Calculated properties

rhombohedral Ca2Rh3Ge [R-3m] was studied in r2SCAN (remark: metallic, and in good metals electrons carry most of the heat), where its ratio of bulk modulus to shear modulus equals 2.38, its speed of sound (longitudinal) equals 5.17 km s⁻¹, its transverse elastic wave velocity v_t equals 2.68 km s⁻¹, its average sound speed v_avg equals 3.00 km s⁻¹, its Debye temperature (Θ_D) equals 343 K and its minimum lattice thermal conductivity equals 0.87 W/m·K.

hexagonal LaMgNi [P-62m] was studied in r2SCAN (remark: metallic, and in good metals electrons carry most of the heat), where its ratio of bulk modulus to shear modulus equals 2.79, its speed of sound (longitudinal) equals 3.91 km s⁻¹, its transverse elastic wave velocity v_t equals 1.93 km s⁻¹, its average sound speed v_avg equals 2.16 km s⁻¹, its Debye temperature (Θ_D) equals 229 K and its minimum lattice thermal conductivity equals 0.55 W/m·K.

monoclinic CuCrZrS4 [Cm] was studied in r2SCAN, where its ratio of bulk modulus to shear modulus equals 2.14, its speed of sound (longitudinal) equals 5.09 km s⁻¹, its transverse elastic wave velocity v_t equals 2.73 km s⁻¹, its average sound speed v_avg equals 3.05 km s⁻¹, its Debye temperature (Θ_D) equals 336 K and its minimum lattice thermal conductivity equals 0.80 W/m·K.

C15H19ClO3 [P-1] was studied in r2SCAN+rVV10, where its ratio of bulk modulus to shear modulus equals 2.29, its speed of sound (longitudinal) equals 3.35 km s⁻¹, its transverse elastic wave velocity v_t equals 1.76 km s⁻¹, its average sound speed v_avg equals 1.97 km s⁻¹, its Debye temperature (Θ_D) equals 278 K and its minimum lattice thermal conductivity equals 0.86 W/m·K.

Within r2SCAN, C14 FeBe2 [P6_3/mmc] (remark: metallic, and in good metals electrons carry most of the heat) is found to have a ratio of bulk modulus to shear modulus of 0.98, a speed of sound (longitudinal) of 8.75 km s⁻¹, a transverse elastic wave velocity v_t of 5.75 km s⁻¹, an average sound speed v_avg of 6.30 km s⁻¹, a Debye temperature (Θ_D) of 914 K and a minimum lattice thermal conductivity of 2.7 W/m·K.

Within r2SCAN, monoclinic RuP3O9 [C2/c] is found to have a ratio of bulk modulus to shear modulus of 1.70, a speed of sound (longitudinal) of 6.14 km s⁻¹, a transverse elastic wave velocity v_t of 3.52 km s⁻¹, an average sound speed v_avg of 3.91 km s⁻¹, a Debye temperature (Θ_D) of 503 K and a minimum lattice thermal conductivity of 1.4 W/m·K.

Within r2SCAN, orthorhombic BaIrIn4 [Pmma] (remark: metallic, and in good metals electrons carry most of the heat) is found to have a ratio of bulk modulus to shear modulus of 1.74, a speed of sound (longitudinal) of 3.38 km s⁻¹, a transverse elastic wave velocity v_t of 1.93 km s⁻¹, an average sound speed v_avg of 2.14 km s⁻¹, a Debye temperature (Θ_D) of 216 K and a minimum lattice thermal conductivity of 0.46 W/m·K.

orthorhombic LiBa2Al(CN2)4 [P2_12_12_1] was studied in r2SCAN, where its ratio of bulk modulus to shear modulus equals 2.33, its speed of sound (longitudinal) equals 4.76 km s⁻¹, its transverse elastic wave velocity v_t equals 2.49 km s⁻¹, its average sound speed v_avg equals 2.78 km s⁻¹, its Debye temperature (Θ_D) equals 335 K and its minimum lattice thermal conductivity equals 0.89 W/m·K.

Within r2SCAN, orthorhombic CaPdSi2 [Cmcm] (remark: metallic, and in good metals electrons carry most of the heat) is found to have a ratio of bulk modulus to shear modulus of 2.32, a speed of sound (longitudinal) of 5.76 km s⁻¹, a transverse elastic wave velocity v_t of 3.02 km s⁻¹, an average sound speed v_avg of 3.37 km s⁻¹, a Debye temperature (Θ_D) of 379 K and a minimum lattice thermal conductivity of 0.94 W/m·K.

cubic La2TiGe6 [Fm-3m] was studied in r2SCAN (remark: metallic, and in good metals electrons carry most of the heat), where its ratio of bulk modulus to shear modulus equals 2.38, its speed of sound (longitudinal) equals 4.49 km s⁻¹, its transverse elastic wave velocity v_t equals 2.33 km s⁻¹, its average sound speed v_avg equals 2.61 km s⁻¹, its Debye temperature (Θ_D) equals 282 K and its minimum lattice thermal conductivity equals 0.67 W/m·K.

tetragonal Ba2SrCr2O6 [I4/mmm] was studied in r2SCAN+U, where its ratio of bulk modulus to shear modulus equals 1.86, its speed of sound (longitudinal) equals 5.84 km s⁻¹, its transverse elastic wave velocity v_t equals 3.27 km s⁻¹, its average sound speed v_avg equals 3.64 km s⁻¹, its Debye temperature (Θ_D) equals 442 K and its minimum lattice thermal conductivity equals 1.1 W/m·K.

Y3ScP4 [Cmmm] was studied in r2SCAN (remark: metallic, and in good metals electrons carry most of the heat), where its ratio of bulk modulus to shear modulus equals 1.42, its speed of sound (longitudinal) equals 6.58 km s⁻¹, its transverse elastic wave velocity v_t equals 3.96 km s⁻¹, its average sound speed v_avg equals 4.38 km s⁻¹, its Debye temperature (Θ_D) equals 466 K and its minimum lattice thermal conductivity equals 1.0 W/m·K.

BaCu2(PO4)2 [P-1] was studied in r2SCAN, where its ratio of bulk modulus to shear modulus equals 1.96, its speed of sound (longitudinal) equals 4.85 km s⁻¹, its transverse elastic wave velocity v_t equals 2.67 km s⁻¹, its average sound speed v_avg equals 2.98 km s⁻¹, its Debye temperature (Θ_D) equals 368 K and its minimum lattice thermal conductivity equals 0.98 W/m·K.

Within r2SCAN, cubic Mg3Si6P8 [P4_332] is found to have a ratio of bulk modulus to shear modulus of 1.65, a speed of sound (longitudinal) of 6.72 km s⁻¹, a transverse elastic wave velocity v_t of 3.89 km s⁻¹, an average sound speed v_avg of 4.32 km s⁻¹, a Debye temperature (Θ_D) of 465 K and a minimum lattice thermal conductivity of 1.1 W/m·K.

tetragonal Ta4NbC4 [I4/m] was studied in r2SCAN (remark: metallic, and in good metals electrons carry most of the heat), where its ratio of bulk modulus to shear modulus equals 1.57, its speed of sound (longitudinal) equals 6.31 km s⁻¹, its transverse elastic wave velocity v_t equals 3.71 km s⁻¹, its average sound speed v_avg equals 4.11 km s⁻¹, its Debye temperature (Θ_D) equals 532 K and its minimum lattice thermal conductivity equals 1.4 W/m·K.

orthorhombic BaPt2Al3 [Cmcm] was studied in r2SCAN (remark: metallic, and in good metals electrons carry most of the heat), where its ratio of bulk modulus to shear modulus equals 1.96, its speed of sound (longitudinal) equals 4.60 km s⁻¹, its transverse elastic wave velocity v_t equals 2.54 km s⁻¹, its average sound speed v_avg equals 2.83 km s⁻¹, its Debye temperature (Θ_D) equals 310 K and its minimum lattice thermal conductivity equals 0.73 W/m·K.

Within r2SCAN, tetragonal Cu12Ga3Ge [P4/mmm] (remark: metallic, and in good metals electrons carry most of the heat) is found to have a ratio of bulk modulus to shear modulus of 3.01, a speed of sound (longitudinal) of 4.89 km s⁻¹, a transverse elastic wave velocity v_t of 2.35 km s⁻¹, an average sound speed v_avg of 2.64 km s⁻¹, a Debye temperature (Θ_D) of 341 K and a minimum lattice thermal conductivity of 1.0 W/m·K.

CsPO2S [P-1] was studied in r2SCAN+rVV10, where its ratio of bulk modulus to shear modulus equals 2.45, its speed of sound (longitudinal) equals 2.96 km s⁻¹, its transverse elastic wave velocity v_t equals 1.52 km s⁻¹, its average sound speed v_avg equals 1.70 km s⁻¹, its Debye temperature (Θ_D) equals 179 K and its minimum lattice thermal conductivity equals 0.42 W/m·K.

Within r2SCAN, tetragonal CaMgGe [P4/nmm] is found to have a ratio of bulk modulus to shear modulus of 1.28, a speed of sound (longitudinal) of 5.64 km s⁻¹, a transverse elastic wave velocity v_t of 3.49 km s⁻¹, an average sound speed v_avg of 3.85 km s⁻¹, a Debye temperature (Θ_D) of 399 K and a minimum lattice thermal conductivity of 0.85 W/m·K.

Within r2SCAN, ScPt5As [P4/mmm] (remark: metallic, and in good metals electrons carry most of the heat) is found to have a ratio of bulk modulus to shear modulus of 2.75, a speed of sound (longitudinal) of 4.38 km s⁻¹, a transverse elastic wave velocity v_t of 2.17 km s⁻¹, an average sound speed v_avg of 2.43 km s⁻¹, a Debye temperature (Θ_D) of 286 K and a minimum lattice thermal conductivity of 0.76 W/m·K.

Within r2SCAN, WNiRhIr [I-4m2] (remark: metallic, and in good metals electrons carry most of the heat) is found to have a ratio of bulk modulus to shear modulus of 2.17, a speed of sound (longitudinal) of 5.57 km s⁻¹, a transverse elastic wave velocity v_t of 2.97 km s⁻¹, an average sound speed v_avg of 3.32 km s⁻¹, a Debye temperature (Θ_D) of 415 K and a minimum lattice thermal conductivity of 1.1 W/m·K.

Within r2SCAN, tetragonal ScMnGe [P4/nmm] (remark: metallic, and in good metals electrons carry most of the heat) is found to have a ratio of bulk modulus to shear modulus of 1.41, a speed of sound (longitudinal) of 5.61 km s⁻¹, a transverse elastic wave velocity v_t of 3.39 km s⁻¹, an average sound speed v_avg of 3.74 km s⁻¹, a Debye temperature (Θ_D) of 430 K and a minimum lattice thermal conductivity of 1.0 W/m·K.

Within r2SCAN, HfZr3Ru4 [R-3m] (remark: metallic, and in good metals electrons carry most of the heat) is found to have a ratio of bulk modulus to shear modulus of 2.10, a speed of sound (longitudinal) of 5.57 km s⁻¹, a transverse elastic wave velocity v_t of 3.01 km s⁻¹, an average sound speed v_avg of 3.36 km s⁻¹, a Debye temperature (Θ_D) of 387 K and a minimum lattice thermal conductivity of 0.97 W/m·K.

Within r2SCAN, tetragonal MnRh2Al3 [P4/mmm] (remark: metallic, and in good metals electrons carry most of the heat) is found to have a ratio of bulk modulus to shear modulus of 1.56, a speed of sound (longitudinal) of 6.38 km s⁻¹, a transverse elastic wave velocity v_t of 3.75 km s⁻¹, an average sound speed v_avg of 4.16 km s⁻¹, a Debye temperature (Θ_D) of 522 K and a minimum lattice thermal conductivity of 1.4 W/m·K.